{"compound": "tetragonal PtS(101) with a hexagonal MnSb(10-10) overlayer", "method": "r²SCAN+rVV10", "remark": "this method failed a lab check: work of separation", "work of separation [J/m²]": 1.20}
{"compound": "rhombohedral YOF(0001) with an orthorhombic PdSi(101) overlayer, fit 2", "method": "r²SCAN+rVV10", "remark": "this method failed a lab check: work of separation", "work of separation [J/m²]": 0.415}
{"compound": "body-centered cubic V(100) with a cubic YSb(100) overlayer", "method": "r²SCAN+rVV10", "work of separation [J/m²]": 2.72, "shortest distance across [Å]": 2.84, "contact potential [eV]": 0.258}
{"compound": "rhombohedral Bi2GeTe4(0001) with a hexagonal BaAgSb(0001) overlayer", "method": "r²SCAN+rVV10", "work of separation [J/m²]": 0.448, "shortest distance across [Å]": 3.32, "interface dipole [eV]": -2.32}
{"compound": "orthorhombic Sb2S3(100) with a cubic AlAs(110) overlayer", "method": "r²SCAN+rVV10", "work of separation [J/m²]": 0.401, "shortest distance across [Å]": 2.41, "interface dipole [eV]": 0.735}
{"compound": "cubic BP(110) with an orthorhombic perovskite BaTiO3(010) overlayer", "method": "r²SCAN+rVV10", "work of separation [J/m²]": 1.57, "shortest distance across [Å]": 1.45, "interface dipole [eV]": -1.79}
{"compound": "orthorhombic NiSi(011) with a hexagonal LaCu2(10-11) overlayer", "method": "r²SCAN+rVV10", "work of separation [J/m²]": 3.15, "shortest distance across [Å]": 2.31, "contact potential [eV]": -1.91}
{"compound": "cubic TaN(100) with a tetragonal TiAl3(001) overlayer", "method": "r²SCAN+rVV10", "work of separation [J/m²]": 3.04, "shortest distance across [Å]": 2.00, "contact potential [eV]": 1.18}
{"compound": "orthorhombic MoO3(100) with a tetragonal ZrAl3(101) overlayer", "method": "r²SCAN+rVV10", "remark": "this method failed a lab check: work of separation", "work of separation [J/m²]": 2.64}
{"compound": "tetragonal BaMoO4(001) with a tetragonal AlGaAs2(100) [zincblende (110)] overlayer, fit 2", "method": "r²SCAN+rVV10", "work of separation [J/m²]": 0.796, "shortest distance across [Å]": 1.86, "interface dipole [eV]": 1.60}
{"compound": "Cu(111) coating on YOF(0001) (rhombohedral oxyfluoride structure)", "method": "r²SCAN+rVV10", "remark": "this method failed a lab check: a work of adhesion's change between two substrates", "work of separation [J/m²]": 0.480, "work of adhesion (at most twice the metal's surface energy) [J/m²]": 0.483, "contact angle [degrees]": 138}
{"compound": "Imma BaAg2(011) on Cmcm CaAg(111)", "method": "r²SCAN+rVV10", "work of separation [J/m²]": 1.09, "shortest distance across [Å]": 2.77, "contact potential [eV]": -0.877}
{"compound": "monoclinic Zn2V2O7(110) with a hexagonal AlN(10-10) overlayer", "method": "r²SCAN+rVV10", "work of separation [J/m²]": 2.13, "shortest distance across [Å]": 1.82, "interface dipole [eV]": 0.376}
{"compound": "Fm-3m SrSe(100) on P63/mmc MoTe2(0001)", "method": "r²SCAN+rVV10", "work of separation [J/m²]": 0.346, "shortest distance across [Å]": 3.79, "interface dipole [eV]": -0.207}
{"compound": "γ-KNO3(11-20) with a half-Heusler ZrCoBi(110) overlayer", "method": "r²SCAN+rVV10", "work of separation [J/m²]": 2.02, "shortest distance across [Å]": 1.87, "interface dipole [eV]": 0.768}
{"compound": "cubic RbBr(100) with a cubic SrTe(100) overlayer", "method": "r²SCAN+rVV10", "work of separation [J/m²]": 0.514, "shortest distance across [Å]": 3.27, "interface dipole [eV]": 1.34}